- barium metavanadate (C222): r2SCAN electronic permittivity by r2SCAN 3.60
- PtCrO4 (Cmmm): HSE06 computed least direct gap 0.47 eV
- BaPtIn2 (Cmcm), (010) surface: r2SCAN surface energy 0.6 J/m2
- anti-K2NiF4-type Ba4As2O: r2SCAN+rVV10 volume 32 Å³/atom
- CuAlSnS4(001) slab (Imma): r2SCAN surface energy 0.5 J/m2
- alpha-quartz germanium dioxide: HSE06 computed least direct gap 5.53 eV; vs measured: band gap = 6.6 eV (hexagonal, quartz type)
- LiMoP2O7 (P21): r2SCAN+U density 3.32 g/cm³, energy above competing phases -22 meV/atom
- Ti2SiN (P63/mmc): r2SCAN volume 12 Å³/atom
- Fe2BeSi (I4/mmm): r2SCAN volume 10 Å³/atom
- V2Cu3Sb4 (P63/mmc): r2SCAN shear modulus 54 GPa, Young's modulus 136 GPa
- CuZn2GaS4 (I-42m): TASK computed excess of the least direct gap over the band gap in TASK 0.00 eV
- trinickel boride(120) slab (Pnma), NM calculation: r2SCAN surface energy 2.7 J/m2
- RbCO2F (P21/c): diffusion Monte Carlo on cohesion (with LDA's fixed nodes, against r2SCAN) correction by diffusion Monte Carlo to the cohesive energy -0.06 eV per atom
- Pr3NiSi3 (Imm2): r2SCAN formation energy -0.8 eV/atom
- TaCo2B (Pnma), double counting: fixed, bands: pbesol, kelvin: 600: PBEsol+DMFT at 600 K with a fixed double counting magnetic ions' share of the states at the poorer edge of the gap by DMFT, taken as 0 if there is no gap or a wide band sets it 0.00 %
- Ag3AsSe3(0001) slab (R3c): r2SCAN surface energy 0.2 J/m2